{"compound": "CoSi₂", "system": "[112̄]-oriented open step edge on the (111) face, fluorite phase, stoichiometric monolayer step from vicinal (153), unreconstructed 5.6 Å terraces topped by an intact Si-Co-Si triple layer, edge termination ranked second in stability by PBEsol at the middle of the chemical potential range, its most undercoordinated atom Si with 5 neighbors", "method": "LDA on rescaled PBEsol geometries", "remark": "such dipoles came out smaller than the few measured ones", "step dipole moment per period (positive if it lowers the work function) [D]": 0.120}
{"compound": "Mo", "space_group": "Im-3m", "system": "step along [1-10] on the (110) surface, unreconstructed, one layer high, from the vicinal (5 5 -2) surface with terraces 7.8 Å wide", "method": "PBEsol", "remark": "such dipoles came out smaller than the few measured ones", "step dipole moment per period (positive if it lowers the work function) [D]": 0.416}
{"compound": "Al", "space_group": "#225", "system": "A-type step on the (111) surface, no reconstruction, monolayer-high, from the (112) vicinal surface with 6.6 Å wide terraces", "method": "LDA on rescaled PBEsol geometries", "remark": "such dipoles came out smaller than the few measured ones", "step dipole moment per period (positive if it lowers the work function) [D]": -0.053}
{"compound": "Ir", "space_group": "#225", "system": "close-packed step with a triangular microfacet (type B) between (111) terraces, no reconstruction, monolayer-high, from the (221) vicinal surface with 7.8 Å wide terraces", "method": "r2SCAN+rVV10 on rescaled PBEsol geometries", "remark": "such dipoles came out smaller than the few measured ones", "step dipole moment per period (positive if it lowers the work function) [D]": 0.211}
{"compound": "MoSi₂", "system": "[11̄0] step on the (110) surface, C11b structure, unreconstructed, one layer high, from the vicinal (2 2 -1) surface with terraces 15.6 Å wide, second lowest-energy edge termination in PBEsol at midway chemical potentials, whose least coordinated atom is Si with 5 neighbours, stoichiometric", "method": "LDA on rescaled PBEsol geometries", "remark": "such dipoles came out smaller than the few measured ones", "step dipole moment per period (positive if it lowers the work function) [D]": -0.214}
{"compound": "Ag", "space_group": "#225", "system": "A-type step on the (111) surface, no reconstruction, monolayer-high, from the (557) vicinal surface with 14.1 Å wide terraces", "method": "LDA on rescaled PBEsol geometries", "remark": "such dipoles came out smaller than the few measured ones", "step dipole moment per period (positive if it lowers the work function) [D]": 0.099}
{"compound": "Ru", "space_group": "#194", "system": "[1̄21̄0] step on the (101̄0) surface, monolayer-high step on the unreconstructed (202̄1) vicinal surface, 8.5 Å wide terraces with closely spaced top two planes, edge termination second lowest in PBEsol energy, with 6-fold coordinated Ru as its least coordinated atom", "method": "RPBE on rescaled PBEsol geometries", "remark": "such dipoles came out smaller than the few measured ones", "step dipole moment per period (positive if it lowers the work function) [D]": 0.284}
{"compound": "NiSi₂", "system": "close-packed step with a triangular microfacet (type B) between (111) terraces, fluorite phase, stoichiometric monolayer step from vicinal (110), unreconstructed 4.4 Å terraces topped by an intact Si-Ni-Si triple layer, PBEsol-preferred edge termination at the middle of the chemical potential range, its most undercoordinated atom Ni with 6 neighbors", "method": "r2SCAN+rVV10 on rescaled PBEsol geometries", "remark": "such dipoles came out smaller than the few measured ones", "step dipole moment per period (positive if it lowers the work function) [D]": 0.003}
{"compound": "RuAl", "space_group": "Pm-3m", "system": "step along [001] on the (110) surface, unreconstructed, one layer high, from the vicinal (320) surface with terraces 10.5 Å wide, lowest-energy edge termination in PBEsol at midway chemical potentials, whose least coordinated atom is Al with 8 neighbours, with 0.5 more Al atoms per period than the crystal and its terraces would have", "method": "r2SCAN+rVV10 on rescaled PBEsol geometries", "remark": "such dipoles came out smaller than the few measured ones", "step dipole moment per period (positive if it lowers the work function) [D]": 0.206}
{"compound": "Si₂W", "system": "[11̄0] step on the (110) surface, C11b structure, unreconstructed, one layer high, from the vicinal (3 3 -2) surface with terraces 11.7 Å wide, lowest-energy edge termination in PBEsol at midway chemical potentials, whose least coordinated atom is Si with 5 neighbours, with 1 more Si atom per period than the crystal and its terraces would have", "method": "r2SCAN+rVV10 on rescaled PBEsol geometries", "remark": "rough, as it depends on the slab's thickness; such dipoles came out smaller than the few measured ones", "step dipole moment per period (positive if it lowers the work function) [D]": -0.098}
{"compound": "Cu", "space_group": "Fm-3m", "system": "step along [1-12] on the (110) surface, unreconstructed, one layer high, from the vicinal (11 9 -1) surface with terraces 10.3 Å wide", "method": "LDA on rescaled PBEsol geometries", "remark": "rough, as it depends on the slab's thickness; such dipoles came out smaller than the few measured ones", "step dipole moment per period (positive if it lowers the work function) [D]": 0.005}
{"compound": "TiN", "space_group": "Fm-3m", "system": "A step (close-packed, with a square microfacet) on the N-ended (111) surface, unreconstructed, one layer high, from the vicinal (112) surface with terraces 6.9 Å wide, lowest-energy edge termination in PBEsol at midway chemical potentials, whose least coordinated atom is N with 3 neighbours, with 0.33 fewer N atoms per period than the crystal and its terraces would have", "method": "RPBE on rescaled PBEsol geometries", "remark": "such dipoles came out smaller than the few measured ones", "step dipole moment per period (positive if it lowers the work function) [D]": 1.000}
{"compound": "Ti", "space_group": "#194", "system": "close-packed step edges (alternating A/B) on the (0001) face, stepped (011̄6) face without reconstruction, monolayer steps, 7.5 Å terrace width, two alternating step edges averaged", "method": "r2SCAN+rVV10 on rescaled PBEsol geometries", "remark": "run without spin, though a magnetic state lies lower; such dipoles came out smaller than the few measured ones", "step dipole moment per period (positive if it lowers the work function) [D]": 0.390}
{"compound": "Al₃Sc", "system": "[112̄]-oriented open step edge on the (111) face, L12 structure, unreconstructed, one layer high, from the vicinal (132) surface with terraces 5.8 Å wide, second lowest-energy edge termination in PBEsol at midway chemical potentials, whose least coordinated atom is Al with 6 neighbours, with 0.33 fewer Sc atoms per period than the crystal and its terraces would have", "method": "LDA on rescaled PBEsol geometries", "remark": "rough, as it depends on the slab's thickness; such dipoles came out smaller than the few measured ones", "step dipole moment per period (positive if it lowers the work function) [D]": -0.024}
{"compound": "Rh", "space_group": "Fm-3m", "system": "step along [011] on the (100) surface, unreconstructed, one layer high, from the vicinal (7 -1 1) surface with terraces 9.3 Å wide", "method": "LDA on rescaled PBEsol geometries", "remark": "such dipoles came out smaller than the few measured ones", "step dipole moment per period (positive if it lowers the work function) [D]": 0.100}
{"compound": "AlNi", "space_group": "#221", "system": "step (edge ∥ [010]) on the (100) surface (Al termination), unreconstructed single-layer step, vicinal (201) surface, terrace width 5.7 Å, second most stable edge termination in PBEsol at mid-range chemical potentials, lowest-coordinated atom Al (CN 6), 0.5 excess Al atoms per period relative to bulk and terraces", "method": "RPBE on rescaled PBEsol geometries", "remark": "such dipoles came out smaller than the few measured ones", "step dipole moment per period (positive if it lowers the work function) [D]": -0.213}